Calculated properties

At the DFT (r2SCAN) level, Bi2O3 (P-421c) (remark: doubtful) shows a hole mass (harmonic mean over directions) of 2.367 m_e.

According to GLLB-SC, monoclinic HgCd2Mg3Te6 (Cm, monoclinic) has a hole mass (harmonic mean over directions) of 0.381 m_e.

At the DFT (PBEsol) level, monoclinic SnGe5SeTe5 (Cm, monoclinic) (+3% [001] uniaxial strain, lateral dimensions fixed) (remark: doubtful: the gap is so narrow that the bands may be inverted) shows a hole mass (harmonic mean over directions) of 0.094 m_e.

At the DFT (r2SCAN) level, rhombohedral AlBiO3 (R3c, rhombohedral) (+2.4% [11-20] uniaxial strain, lateral dimensions fixed) (remark: doubtful) shows a hole mass (harmonic mean over directions) of 2.200 m_e.

At the r²SCAN+rVV10 level, Bi4Se4TeS (C2/m) shows a hole mass (harmonic mean over directions) of 0.286 m_e.

At the HSE06+D3 level, orthorhombic GeH3Cl (Cmc2_1, orthorhombic) (remark: doubtful) shows a hole mass (harmonic mean over directions) of 1.561 m_e.

At the DFT (r2SCAN) level, B-Ta2O5 (C2/c, monoclinic) shows a hole mass (harmonic mean over directions) of 3.907 m_e.

At the hybrid DFT (HSE06) level, cubic AuScSr2O6 (Fm-3m, cubic) (under an applied pressure of 3 GPa) (remark: doubtful) shows a hole mass (harmonic mean over directions) of 2.479 m_e.